Calculated properties

With r2SCAN+rVV10, we obtain for the reaction P-O + NH3 → P-NH2 + H-O of one molecule with one P-O bond in BPSG with an atomic ratio B:P:Si = 3:2:14 (modeled as Si₂₈B₆P₄O₇₅) (post-reaction structure for one representative 1.56 Å bond, target P linked to 4 O, leaving-group O linked to 1 P and 1 Si at 151° to that bond) (remark: the glass is a bond-switching model) a Bader charge of the attacked P of 3.71 e, a Bader charge of the leaving O of -1.51 e, a Bader charge of the molecule's N of -1.64 e and a Bader charge of the transferred H of 0.70 e.
With r2SCAN+rVV10, we obtain for the reaction P-O + HCl → P-Cl + H-O of one molecule with one P-O bond in P-doped silica glass (PSG, atomic P/Si = 1/8, Si₃₂P₄O₇₄ supercell) (at the TS of one bond taken as typical, 1.56 Å long, attacked P 4-fold coordinated by O, leaving O attached to 1 P and 1 Si at 144° from the bond) (remark: the glass is a bond-switching model; other bonds change too; the highest of 2 saddles; a higher saddle may lie on the way) a Bader charge of the attacked P of 3.58 e, a Bader charge of the leaving O of -1.59 e, a Bader charge of the molecule's Cl of -0.58 e and a Bader charge of the transferred H of 0.69 e.